Relaxed structures from a DFT study of interstitial O near the interface of monoclinic HfO2(001) on amorphous SiO2

They can include metastable forms and reference structures, such as a clean host or a free molecule. Learned potentials proposed many of the starting structures, and made any amorphous part.

A periodic cell (Hf50O179Si39, charge +1, net moment 1 μB), relaxed in r2SCAN:
268
Lattice="11.4649 0 0 0.1224 11.5557 0 0 0 26.6217" pbc="T T T"
O 0.539 4.086 0.039
O 10.502 1.843 0.086
O 2.894 8.645 0.084
O 7.949 8.85 0.117
O 3.462 11.323 0.092
O 1.185 6.739 0.198
O 6.142 4.169 0.296
O 2.787 2.297 0.505
O 9.658 5.301 0.538
O 0.602 9.316 0.5
O 7.462 0.273 0.595
Hf 5.693 11.412 0.669
O 5.471 7.018 0.768
Hf 3.559 6.785 0.94
Hf 10.009 9.024 0.961
Hf 0.788 2.244 1.201
Hf 7.756 4.506 1.224
Hf 9.132 0.8 1.377
Hf 4.724 3.194 1.372
Hf 2.425 10.097 1.539
Hf 0.141 5.595 1.566
O 3.609 4.903 1.746
Hf 6.834 8.006 1.678
O 1.203 0.317 1.762
O 8.316 2.703 1.798
O 5.874 9.75 1.905
O 10.643 7.368 2.004
O 5.479 1.453 2.359
O 10.139 10.703 2.39
O 0.918 3.787 2.528
O 7.756 6.176 2.459
O 3.307 8.363 2.571
O 10.828 1.759 2.729
O 8.627 8.683 2.728
O 6.303 4.03 2.818
O 1.679 6.287 2.821
O 3.86 10.966 2.793
O 3.548 2.857 3.228
O 10.335 5.133 3.231
O 8.14 0.564 3.257
O 1.25 9.736 3.259
O 5.912 7.599 3.513
Hf 0.234 0.005 3.619
Hf 7.148 2.298 3.672
Hf 2.628 4.627 3.679
Hf 9.504 6.986 3.704
Hf 4.858 9.365 3.76
Hf 3.989 1.057 4.016
Hf 10.866 3.376 4.126
Hf 1.78 7.942 4.121
Hf 8.685 10.321 4.077
Hf 6.324 5.694 4.16
O 1.945 0.791 4.404
O 8.867 3.032 4.505
O 4.325 5.403 4.466
O 6.681 10.056 4.482
O 11.229 7.574 4.572
O 5.867 1.327 5.03
O 10.565 10.573 5.039
O 1.315 3.64 5.09
O 8.231 5.938 5.116
O 3.65 8.26 5.163
O 11.163 1.486 5.324
O 6.611 3.786 5.382
O 2.067 6.082 5.414
O 8.954 8.409 5.396
O 4.399 10.735 5.374
O 3.594 2.052 5.898
O 1.363 8.99 5.923
O 8.308 11.409 5.882
O 10.504 4.385 5.951
O 5.959 6.559 6.058
Hf 1.614 1.744 6.271
Hf 8.492 4.062 6.331
Hf 6.324 10.971 6.326
Hf 3.93 6.358 6.369
Hf 10.857 8.617 6.353
Hf 9.969 0.466 6.635
Hf 5.304 2.769 6.691
Hf 3.111 9.663 6.737
Hf 0.789 5.053 6.769
Hf 7.699 7.333 6.776
O 2.121 11.449 7.042
O 4.336 4.534 7.134
O 6.634 9.061 7.07
O 8.952 2.244 7.166
O 11.338 6.844 7.234
O 6.21 1.114 7.657
O 1.648 3.337 7.712
O 10.802 10.3 7.662
O 8.575 5.639 7.779
O 3.987 7.958 7.771
O 0.062 1.281 7.946
O 6.974 3.692 7.998
O 9.368 8.119 8.046
O 4.791 10.535 7.953
O 2.433 5.913 8.053
O 8.046 10.677 8.152
O 4.269 2.439 8.543
O 1.99 9.295 8.51
O 8.769 0.144 8.591
O 11.146 4.673 8.608
O 6.645 7.036 8.675
Hf 7.796 2.038 8.922
Hf 5.616 8.787 8.936
Hf 1.071 11.103 8.873
Hf 3.309 4.207 8.983
Hf 10.244 6.45 9.056
Hf 4.685 0.611 9.288
Hf 0.144 2.871 9.375
Hf 7.079 5.257 9.466
Hf 2.473 7.545 9.456
Hf 9.419 9.627 9.467
O 2.688 0.252 9.664
O 9.588 2.415 9.861
O 5.077 4.904 9.868
O 0.516 7.08 9.946
O 7.393 9.346 9.86
O 6.592 0.861 10.247
O 11.285 10.094 10.219
O 2.003 3.164 10.306
O 8.96 5.38 10.422
O 4.41 7.733 10.389
O 0.433 0.975 10.541
O 5.156 10.23 10.524
O 7.29 3.33 10.556
O 2.814 5.593 10.659
O 9.69 7.924 10.727
O 4.303 1.606 11.082
O 2.109 8.818 11.128
O 8.953 10.929 11.107
O 11.232 3.846 11.258
Hf 2.293 1.192 11.536
O 6.699 6.13 11.533
Hf 9.203 3.614 11.605
Hf 7.046 10.451 11.648
Hf 4.686 5.903 11.655
Hf 0.138 8.233 11.744
Hf 6.109 2.178 11.821
Hf 10.734 11.518 11.84
Hf 3.858 9.449 11.907
Hf 1.542 4.57 12.045
O 3.026 11.126 12.343
Hf 8.402 7.003 12.426
O 7.55 8.762 12.422
O 4.994 3.843 12.503
O 1.458 6.864 12.612
O 10.964 9.811 12.712
O 9.632 1.638 12.798
O 2.528 2.871 12.85
O 7.209 0.65 12.889
O 4.009 7.686 13.007
O 0.694 0.635 13.132
O 7.601 3.052 13.052
O 9.336 4.915 13.112
O 5.453 10.49 13.107
O 10.473 7.041 13.168
O 3.275 5.371 13.298
O 4.773 1.581 13.611
Si 3.98 3.087 13.562
Si 2.718 6.869 13.624
Si 8.248 1.69 13.663
O 0.459 4.748 13.662
Si 10.579 5.559 13.958
Si 5.024 0.033 14.265
O 1.591 9.813 14.263
O 8.066 6.91 14.382
Si 0.833 11.286 14.469
O 10.784 11.034 15.043
O 3.858 3.486 15.075
O 2.307 7.406 15.095
O 3.915 11.013 15.091
O 8.202 1.666 15.281
O 6.135 0.242 15.402
Si 1.594 8.797 15.549
O 8.944 9.126 15.52
O 10.4 5.385 15.555
O 1.524 0.422 15.707
Si 8.226 7.676 15.784
O 11.502 8.64 15.933
Si 10.334 9.783 15.992
Si 6.886 1.387 16.25
Si 2.893 11.129 16.325
O 5.998 2.746 16.418
O 6.764 7.856 16.417
Si 4.603 3.59 16.496
O 4.778 5.173 16.748
O 2.411 9.611 16.702
O 9.055 6.933 16.989
Si 10.268 5.871 17.095
O 3.547 2.991 17.547
O 10.213 10.333 17.488
O 3.426 0.339 17.57
O 0.184 6.572 17.564
O 7.2 0.794 17.716
O 4.574 7.722 17.66
Si 6.085 8.329 17.79
Si 4.22 6.153 17.922
O 6.325 9.916 17.858
O 2.644 5.982 18.126
O 10.017 4.715 18.241
Si 3.087 1.704 18.393
O 1.51 1.715 18.7
Si 7.033 11.086 18.726
Si 1.229 6.373 18.776
Si 10.067 10.589 19.065
O 5.02 5.657 19.236
O 6.669 7.712 19.186
O 10.75 0.377 19.438
O 8.472 10.692 19.378
O 1.369 7.731 19.62
O 3.985 1.735 19.716
Si 10.726 4.396 19.702
O 0.674 5.19 19.727
Si 0.388 1.476 19.851
O 10.765 9.38 19.893
O 5.943 11.375 19.88
O 11.02 2.843 19.987
Si 6.169 6.441 20.052
O 7.418 5.475 20.332
Si 0.747 8.928 20.482
O 1.828 10.147 20.451
Si 4.829 0.785 20.705
O 9.825 4.878 20.96
O 1.186 1.018 21.209
O 5.86 1.707 21.526
O 5.48 6.827 21.479
O 3.684 0 21.579
Si 8.351 5.022 21.572
Si 2.2 11.253 21.593
O 5.236 4.194 21.972
O 0.561 8.485 22.036
O 7.767 3.599 22.151
Si 6.265 3.005 22.372
Si 5.043 5.698 22.554
O 8.311 6.186 22.726
O 1.71 10.619 23.027
O 3.55 5.828 23.094
Si 0.751 9.331 23.399
O 6.074 2.494 23.908
O 5.999 5.818 23.858
Si 7.389 6.59 24.012
O 10.777 9.793 23.953
O 10.138 0.693 24.314
O 7.115 8.155 24.272
O 11.259 2.978 24.397
O 1.703 4.712 24.353
Si 3.222 5.182 24.55
O 8.28 10.409 24.497
O 3.544 1.422 24.58
O 1.349 8.4 24.582
O 10.69 5.488 24.752
Si 9.812 10.76 24.791
Si 4.814 2.434 24.893
O 4.125 3.885 24.935
Si 0.332 4.36 25.048
Si 11.104 1.606 25.186
O 8.128 6.014 25.348
Si 7.278 9.409 25.295
O 1.136 1.062 25.665
O 3.468 6.227 25.703
O 5.943 10.189 25.723
Si 9.682 6.208 25.78
Si 2.77 1.089 25.967
O 10.141 7.718 26.004
Si 1.394 8.22 26.178
O 5.221 1.831 26.367
O 9.981 10.771 26.413

A periodic cell (Hf50O179Si39, charge +1, net moment 1 μB), relaxed in r2SCAN:
268
Lattice="11.4649 0 0 0.1224 11.5557 0 0 0 26.6217" pbc="T T T"
O 0.537 4.087 0.039
O 10.49 1.85 0.087
O 2.888 8.654 0.081
O 7.95 8.857 0.116
O 3.449 11.329 0.082
O 1.185 6.741 0.202
O 6.142 4.176 0.293
O 2.779 2.303 0.504
O 9.656 5.302 0.536
O 0.594 9.317 0.499
O 7.448 0.286 0.581
O 5.483 7.037 0.731
Hf 5.679 11.418 0.669
Hf 3.574 6.798 0.922
Hf 10.006 9.024 0.96
Hf 0.779 2.241 1.204
Hf 7.756 4.511 1.219
Hf 9.123 0.794 1.367
Hf 4.714 3.207 1.362
Hf 2.408 10.107 1.535
Hf 0.146 5.589 1.568
Hf 6.838 8.007 1.674
O 1.19 0.32 1.769
O 8.306 2.704 1.798
O 3.619 4.928 1.752
O 5.888 9.757 1.909
O 10.642 7.363 2
O 5.469 1.471 2.353
O 10.13 10.705 2.39
O 0.923 3.781 2.533
O 7.757 6.178 2.462
O 3.301 8.368 2.564
O 10.815 1.756 2.731
O 8.628 8.677 2.729
O 6.303 4.042 2.814
O 1.67 6.284 2.833
O 3.864 10.978 2.762
O 8.106 0.549 3.232
O 3.537 2.874 3.213
O 10.337 5.12 3.23
O 1.251 9.744 3.267
O 5.886 7.586 3.486
Hf 0.212 0.008 3.64
Hf 7.153 2.31 3.649
Hf 2.626 4.64 3.692
Hf 9.518 6.974 3.694
Hf 4.846 9.365 3.739
Hf 3.952 1.077 3.995
Hf 10.877 3.359 4.139
Hf 1.787 7.946 4.122
Hf 8.678 10.321 4.069
Hf 6.326 5.7 4.16
O 1.936 0.801 4.397
O 8.868 3.011 4.498
O 4.34 5.39 4.492
O 6.669 10.023 4.499
O 11.242 7.563 4.562
O 5.856 1.321 5.017
O 10.534 10.549 5.037
O 1.321 3.643 5.093
O 8.249 5.889 5.113
O 3.667 8.26 5.164
O 11.163 1.469 5.337
O 4.354 10.752 5.333
O 6.608 3.776 5.38
O 2.083 6.086 5.425
O 8.955 8.357 5.4
O 8.279 11.461 5.83
O 3.604 2.062 5.893
O 1.378 8.979 5.921
O 10.508 4.369 5.959
O 5.993 6.629 6.052
Hf 6.243 11.136 6.218
Hf 1.605 1.741 6.284
Hf 8.498 3.997 6.335
Hf 10.871 8.6 6.345
Hf 3.94 6.368 6.377
Hf 9.932 0.426 6.707
Hf 5.304 2.8 6.726
Hf 3.122 9.66 6.745
Hf 0.783 5.058 6.786
Hf 7.812 7.181 6.772
O 6.72 9.021 7.033
O 2.159 11.447 7.047
O 8.993 2.233 7.155
O 4.384 4.564 7.17
O 11.331 6.846 7.244
O 7.539 10.035 7.564
O 10.866 10.258 7.628
O 6.197 1.113 7.652
O 1.663 3.351 7.709
O 8.616 5.582 7.78
O 4.033 7.956 7.771
O 0.113 1.281 7.944
O 4.851 10.486 7.926
O 7.015 3.628 8.002
O 2.449 5.924 8.055
O 9.356 8.122 8.055
O 8.884 0.12 8.548
O 4.252 2.429 8.544
O 2.015 9.282 8.508
O 11.173 4.696 8.632
O 6.672 7.006 8.669
Hf 7.91 1.875 8.92
Hf 1.081 11.097 8.879
Hf 3.306 4.207 8.998
Hf 5.588 8.728 9.031
Hf 10.24 6.487 9.103
Hf 4.693 0.593 9.28
Hf 9.351 9.816 9.328
Hf 0.157 2.882 9.38
Hf 7.084 5.184 9.465
Hf 2.462 7.54 9.475
O 2.707 0.213 9.678
O 7.373 9.397 9.798
O 9.635 2.442 9.88
O 5.087 4.864 9.89
O 0.529 7.08 9.947
O 6.583 0.804 10.246
O 11.229 10.105 10.176
O 2.017 3.154 10.312
O 8.953 5.362 10.42
O 4.415 7.706 10.403
O 0.455 0.964 10.533
O 7.324 3.266 10.549
O 5.12 10.201 10.538
O 2.826 5.582 10.663
O 9.692 7.886 10.751
O 4.313 1.596 11.071
O 2.1 8.835 11.126
O 8.94 10.923 11.117
O 11.249 3.85 11.274
Hf 2.3 1.19 11.536
O 6.702 6.091 11.534
Hf 9.212 3.603 11.615
Hf 7.038 10.448 11.634
Hf 4.699 5.865 11.68
Hf 0.1 8.23 11.74
Hf 6.122 2.166 11.807
Hf 10.728 11.518 11.813
Hf 3.833 9.46 11.944
Hf 1.544 4.569 12.062
Hf 8.416 6.994 12.387
O 7.505 8.727 12.36
O 3.039 11.146 12.387
O 4.996 3.824 12.51
O 1.459 6.853 12.585
O 10.976 9.826 12.701
O 9.628 1.638 12.792
O 7.21 0.646 12.886
O 2.531 2.861 12.856
O 4 7.682 13.011
O 0.688 0.636 13.115
O 7.598 3.051 13.061
O 9.346 4.926 13.107
O 5.464 10.479 13.113
O 10.484 7.054 13.193
O 3.276 5.367 13.306
O 4.77 1.56 13.616
Si 3.985 3.06 13.568
Si 2.706 6.864 13.616
Si 8.246 1.687 13.663
O 0.466 4.758 13.681
Si 10.581 5.568 13.968
Si 5.027 0.017 14.273
O 1.588 9.805 14.251
O 8.073 6.936 14.358
Si 0.833 11.283 14.449
O 10.788 11.039 15.037
O 3.866 3.478 15.076
O 2.281 7.397 15.084
O 3.933 10.974 15.105
O 8.207 1.658 15.282
O 6.138 0.238 15.407
Si 1.574 8.79 15.538
O 8.927 9.151 15.518
O 10.392 5.381 15.562
O 1.539 0.419 15.677
Si 8.222 7.69 15.765
O 11.481 8.637 15.917
Si 10.325 9.792 15.985
Si 6.891 1.382 16.252
Si 2.888 11.113 16.318
O 6.004 2.742 16.424
O 6.758 7.857 16.402
Si 4.607 3.582 16.498
O 2.385 9.602 16.697
O 4.777 5.164 16.755
O 9.052 6.952 16.976
Si 10.258 5.884 17.095
O 3.546 2.977 17.542
O 10.219 10.342 17.482
O 3.408 0.324 17.57
O 0.174 6.585 17.569
O 7.202 0.789 17.719
O 4.571 7.717 17.653
Si 6.082 8.325 17.778
Si 4.214 6.15 17.921
O 6.321 9.912 17.856
O 2.636 5.981 18.118
O 10.004 4.729 18.244
Si 3.079 1.693 18.387
O 1.502 1.715 18.697
Si 7.032 11.079 18.724
Si 1.224 6.374 18.775
Si 10.066 10.586 19.06
O 5.006 5.66 19.241
O 6.667 7.705 19.174
O 10.744 0.375 19.444
O 8.47 10.681 19.375
O 1.372 7.726 19.629
O 3.979 1.722 19.709
Si 10.719 4.399 19.699
O 0.67 5.188 19.723
Si 0.381 1.478 19.849
O 10.766 9.375 19.884
O 5.944 11.368 19.882
O 11.009 2.844 19.98
Si 6.164 6.441 20.047
O 7.411 5.472 20.331
Si 0.744 8.927 20.481
O 1.824 10.147 20.453
Si 4.825 0.779 20.701
O 9.822 4.88 20.962
O 1.182 1.021 21.207
O 5.853 1.709 21.519
O 5.481 6.831 21.477
Si 8.346 5.022 21.569
Si 2.195 11.256 21.592
O 3.803 11.554 21.58
O 5.234 4.197 21.971
O 0.55 8.49 22.037
O 7.763 3.597 22.149
Si 6.261 3.005 22.365
Si 5.041 5.702 22.55
O 8.305 6.184 22.725
O 1.703 10.623 23.028
O 3.546 5.828 23.086
Si 0.745 9.335 23.399
O 6.066 2.493 23.903
O 5.992 5.824 23.859
Si 7.385 6.592 24.011
O 10.772 9.798 23.96
O 10.128 0.698 24.316
O 1.702 4.702 24.349
O 7.113 8.157 24.275
O 11.243 2.986 24.397
Si 3.218 5.183 24.541
O 8.272 10.415 24.498
O 3.531 1.433 24.574
O 1.341 8.401 24.581
O 10.694 5.497 24.751
Si 9.803 10.765 24.792
Si 4.807 2.438 24.887
O 4.126 3.892 24.938
Si 0.329 4.362 25.048
Si 11.092 1.614 25.186
O 8.126 6.015 25.347
Si 7.272 9.413 25.296
O 1.124 1.073 25.666
O 3.459 6.234 25.691
O 5.935 10.188 25.729
Si 9.681 6.211 25.779
Si 2.76 1.098 25.962
O 10.137 7.721 26.004
Si 1.389 8.221 26.178
O 5.21 1.836 26.362
O 9.972 10.776 26.416

A periodic cell (Hf50O179Si39, charge +1, net moment 1 μB), relaxed in r2SCAN:
268
Lattice="11.4649 0 0 0.1224 11.5557 0 0 0 26.6217" pbc="T T T"
O 0.537 4.079 0.045
O 10.492 1.84 0.093
O 2.888 8.642 0.09
O 7.946 8.847 0.12
O 3.452 11.32 0.088
O 1.182 6.731 0.202
O 6.142 4.164 0.302
O 2.782 2.293 0.514
O 9.651 5.295 0.538
O 0.595 9.307 0.506
O 7.45 0.271 0.59
Hf 5.681 11.405 0.672
O 5.48 7.012 0.755
Hf 3.568 6.784 0.936
Hf 10.005 9.016 0.967
Hf 0.781 2.23 1.211
Hf 7.756 4.499 1.23
Hf 9.123 0.787 1.375
Hf 4.718 3.193 1.376
Hf 2.411 10.096 1.544
Hf 0.144 5.58 1.573
Hf 6.835 7.997 1.682
O 1.191 0.309 1.774
O 8.308 2.695 1.804
O 3.614 4.908 1.756
O 5.868 9.737 1.898
O 10.64 7.352 2.004
O 5.474 1.454 2.366
O 10.133 10.696 2.394
O 0.922 3.771 2.539
O 7.756 6.164 2.472
O 3.301 8.355 2.574
O 10.817 1.746 2.736
O 8.627 8.668 2.733
O 6.301 4.026 2.823
O 1.673 6.274 2.833
O 3.86 10.968 2.775
O 8.123 0.55 3.243
O 3.546 2.859 3.232
O 10.336 5.11 3.236
O 1.251 9.732 3.273
O 5.897 7.582 3.504
Hf 0.335 11.552 3.645
Hf 7.147 2.291 3.663
Hf 2.625 4.623 3.694
Hf 9.514 6.965 3.7
Hf 4.847 9.358 3.748
Hf 3.964 1.056 4.018
Hf 10.871 3.347 4.144
Hf 1.786 7.934 4.127
Hf 8.674 10.318 4.079
Hf 6.324 5.687 4.164
O 1.936 0.791 4.405
O 8.864 3.006 4.508
O 4.334 5.39 4.488
O 6.667 10.042 4.466
O 11.237 7.554 4.566
O 5.867 1.308 5.043
O 10.546 10.532 5.042
O 1.315 3.631 5.099
O 8.247 5.887 5.126
O 3.667 8.247 5.177
O 11.151 1.454 5.342
O 4.367 10.736 5.345
O 6.606 3.769 5.388
O 2.078 6.073 5.428
O 8.95 8.357 5.408
O 3.598 2.044 5.909
O 1.373 8.963 5.926
O 8.289 11.39 5.865
O 10.506 4.357 5.969
O 5.988 6.594 6.06
Hf 1.594 1.727 6.284
Hf 8.494 3.995 6.341
Hf 10.87 8.605 6.345
Hf 6.285 11.067 6.258
Hf 3.939 6.361 6.38
Hf 9.914 0.4 6.707
Hf 5.307 2.772 6.723
Hf 0.782 5.048 6.782
Hf 7.796 7.2 6.771
Hf 3.124 9.656 6.75
O 6.564 8.964 6.962
O 2.127 11.433 7.044
O 8.982 2.214 7.163
O 4.375 4.546 7.16
O 11.318 6.837 7.243
O 10.86 10.255 7.637
O 6.195 1.089 7.675
O 1.658 3.343 7.715
O 8.611 5.585 7.787
O 4.023 7.942 7.803
O 7.266 9.944 7.827
O 4.755 10.499 7.936
O 0.101 1.277 7.955
O 7.014 3.619 8.005
O 2.444 5.916 8.053
O 9.348 8.132 8.075
O 4.257 2.429 8.55
O 1.999 9.279 8.511
O 8.839 0.076 8.564
O 11.169 4.689 8.638
O 6.688 7.014 8.666
Hf 7.908 1.861 8.915
Hf 1.07 11.088 8.875
Hf 3.314 4.205 8.986
Hf 5.656 8.773 8.979
Hf 10.262 6.486 9.091
Hf 4.684 0.59 9.279
Hf 0.168 2.873 9.375
Hf 7.09 5.188 9.448
Hf 9.322 9.799 9.367
Hf 2.498 7.546 9.457
O 2.699 0.225 9.679
O 9.639 2.43 9.885
O 5.095 4.876 9.879
O 0.545 7.093 9.938
O 7.426 9.195 10.1
O 11.2 10.099 10.179
O 6.593 0.786 10.277
O 2.022 3.159 10.315
O 8.958 5.374 10.443
O 4.445 7.74 10.408
O 0.455 0.958 10.542
O 7.333 3.263 10.543
O 5.159 10.24 10.519
O 2.842 5.591 10.655
O 9.718 7.856 10.785
O 4.324 1.607 11.076
O 2.116 8.849 11.12
O 8.933 10.953 11.147
O 11.255 3.852 11.274
Hf 2.309 1.186 11.537
O 6.718 6.079 11.525
Hf 9.228 3.587 11.604
Hf 7.015 10.534 11.643
Hf 4.709 5.895 11.661
Hf 0.13 8.234 11.738
Hf 6.123 2.2 11.811
Hf 10.733 11.523 11.824
Hf 3.856 9.452 11.912
Hf 1.562 4.572 12.046
Hf 8.486 6.907 12.32
O 7.495 8.7 12.332
O 3.076 11.145 12.381
O 5.002 3.836 12.517
O 1.477 6.859 12.579
O 10.993 9.828 12.703
O 9.637 1.655 12.81
O 7.209 0.687 12.911
O 2.538 2.868 12.851
O 4.01 7.702 13.015
O 0.707 0.641 13.114
O 7.616 3.085 13.062
O 9.354 4.955 13.094
O 5.496 10.478 13.129
O 10.516 7.054 13.206
O 3.293 5.381 13.298
O 4.77 1.567 13.623
Si 3.986 3.07 13.57
Si 2.719 6.874 13.614
Si 8.254 1.723 13.68
O 0.485 4.748 13.673
Si 10.611 5.566 13.963
Si 5.035 0.028 14.28
O 8.05 7.027 14.283
O 1.598 9.817 14.254
Si 0.849 11.295 14.452
O 10.802 11.062 15.039
O 3.857 3.483 15.078
O 2.282 7.404 15.081
O 3.946 10.969 15.108
O 8.205 1.69 15.298
O 6.147 0.25 15.412
Si 1.58 8.8 15.538
O 8.931 9.187 15.503
O 10.395 5.362 15.55
O 1.558 0.43 15.679
Si 8.218 7.729 15.724
O 11.485 8.656 15.916
Si 10.334 9.815 15.984
Si 6.888 1.398 16.263
Si 2.901 11.117 16.32
O 5.994 2.752 16.431
O 6.759 7.881 16.376
Si 4.595 3.59 16.501
O 4.768 5.173 16.749
O 2.391 9.609 16.7
O 9.047 6.958 16.913
Si 10.251 5.89 17.075
O 3.535 2.988 17.547
O 10.216 10.354 17.484
O 3.426 0.332 17.567
O 0.16 6.598 17.553
O 4.575 7.724 17.636
O 7.197 0.799 17.728
Si 6.087 8.328 17.765
Si 4.205 6.162 17.912
O 6.325 9.915 17.855
O 2.625 6.003 18.101
O 9.988 4.747 18.232
Si 3.08 1.696 18.389
O 1.502 1.7 18.694
Si 7.026 11.084 18.729
Si 1.213 6.391 18.76
Si 10.061 10.595 19.064
O 4.99 5.668 19.236
O 6.67 7.693 19.154
O 10.734 0.385 19.45
O 8.465 10.686 19.376
O 1.362 7.742 19.614
O 3.979 1.73 19.711
Si 10.71 4.41 19.685
O 0.657 5.205 19.707
Si 0.378 1.483 19.847
O 10.759 9.383 19.888
O 5.934 11.368 19.882
O 11.014 2.856 19.956
Si 6.156 6.439 20.04
O 7.4 5.465 20.323
Si 0.74 8.936 20.482
O 1.816 10.159 20.452
Si 4.821 0.784 20.704
O 9.812 4.879 20.949
O 1.175 1.031 21.209
O 5.853 1.709 21.52
O 5.476 6.829 21.471
O 3.673 0.007 21.581
Si 8.338 5.021 21.563
Si 2.187 11.264 21.595
O 5.231 4.196 21.97
O 0.557 8.49 22.035
O 7.759 3.598 22.148
Si 6.257 3.005 22.37
Si 5.039 5.702 22.55
O 8.302 6.188 22.713
O 1.697 10.626 23.028
O 3.546 5.828 23.092
Si 0.745 9.332 23.402
O 6.065 2.49 23.905
O 5.995 5.823 23.853
Si 7.388 6.591 24.006
O 10.768 9.789 23.956
O 10.134 0.689 24.321
O 7.115 8.155 24.272
O 11.25 2.977 24.403
O 1.704 4.698 24.356
Si 3.22 5.18 24.548
O 8.273 10.41 24.503
O 3.533 1.428 24.582
O 1.344 8.402 24.586
O 10.696 5.488 24.756
Si 9.806 10.757 24.796
Si 4.809 2.433 24.895
O 4.129 3.888 24.938
Si 0.332 4.355 25.055
Si 11.096 1.605 25.193
O 8.13 6.009 25.337
Si 7.273 9.407 25.299
O 1.128 1.064 25.674
O 3.463 6.228 25.7
O 5.936 10.184 25.725
Si 9.681 6.204 25.781
Si 2.764 1.09 25.971
O 10.137 7.714 26.008
Si 1.39 8.213 26.183
O 5.213 1.828 26.369
O 9.975 10.765 26.419
